Computed values

Compound  Symmetry  Functional  Result
orthorhombic Sr₅GeP₂  Pnma  hybrid DFT (HSE06)  formation energy -0.94 eV/atom
Tl4SiO4  P42/n  DFT (r2SCAN)  formation energy -1.48 eV/atom
monoclinic BaCu₃NbO₅  C2/m  DFT (r2SCAN)  density 5.81 g/cm³; energy above competing phases 100 meV/atom; cohesive energy 5.32 eV/atom
orthorhombic Sr₅V₆O₁₈  Pmmm  DFT (r2SCAN)  density 5.19 g/cm³; energy above competing phases 69 meV/atom; cohesive energy 5.98 eV/atom; states at Fermi level 0.21 per eV per atom
monoclinic MnAl₂VS₅  Pm  hybrid DFT (HSE06)  calculated band gap 1.68 eV
monoclinic HfSi₂N₄  P2₁  DFT (r2SCAN)  magnetic moment 0.00 μB/atom
orthorhombic NaFe₃O₅  Pnnm  r2SCAN+U  density 4.61 g/cm³; energy above competing phases 17 meV/atom
R-phase BiFeO₃  -  hybrid DFT (HSE06)  calculated least direct gap 3.43 eV
Pb2InGaTe5  P3m1  r2SCAN+rVV10  formation energy -0.37 eV/atom
(112) orthorhombic Mn₂CrTe₃ surface  Ibam  DFT (r2SCAN)  surface energy 0.35 J/m2
tetragonal Ag₂MoO₅  I4₁/a  r2SCAN+U  magnetic moment 0.00 μB/atom
(021) orthorhombic MnCoB₂ surface  Pmc2₁  DFT (r2SCAN)  surface energy 2.36 J/m2
orthorhombic NiScSe  Pnma  r2SCAN+rVV10  formation energy -0.91 eV/atom
CsRbCu4F12  P21  r2SCAN+rVV10  magnetic moment 0.00 μB/atom
tetragonal Mg₂Mn₂GeSi  P4mm  DFT (r2SCAN)  magnetic moment 0.00 μB/atom
orthorhombic CrF  Pnma  r2SCAN+U  density 4.15 g/cm³; energy above competing phases 401 meV/atom